Calculated properties

Task: estimate the GW (G0W0@HSE06) result for Ag3InGa2S6 in C2/m.
Answer: calculated energy gap 2.19 eV

Task: estimate the GW (G0W0@r²SCAN) result for BeHg3S4 in I-42m (+1% (001) biaxial strain).
Answer: calculated energy gap 1.31 eV

Task: estimate the hybrid DFT (HSE06) result for Mo2SSeTe2 in R3m (-2.4% (0001) biaxial strain).
Answer: calculated energy gap 1.10 eV

Task: estimate the DFT (LDA) result for CdO in P63/m (remark: doubtful: the gap is so narrow that the bands may be crossed or inverted).
Answer: calculated energy gap 0.02 eV
In experiments on CdO (rocksalt, Fm-3m), the band gap is 0.84 eV (300 K, indirect).

Task: estimate the hybrid DFT (HSE06) result for NbZr3C2N2 in Cmmm.
Answer: calculated energy gap 0.00 eV

Task: estimate the DFT (r2SCAN) result for Sr4Zn in Pm-3m.
Answer: calculated energy gap 0.00 eV

Q: What does HSE12s give for BaZrCo2 in P4/mmm?
A: The calculated energy gap is 0.00 eV.

Task: estimate the hybrid DFT (HSE06) result for Ag4S3O3 in P1.
Answer: calculated energy gap 1.02 eV